DFT results

Crystal & Case & Theory & Remark & E$_{m}$ for migration 10 Å away from the lowest-energy site [eV] \\
\hline
Hf interstitial in a-HfO$_{2}$ & charge +4, mean over cells & r2SCAN+rVV10 on r2SCAN geometries & not checked against measurements; a learned potential made the glass; a lower path may be missing; the glass settles at the lowest site, which raises the barrier & 5.16 \\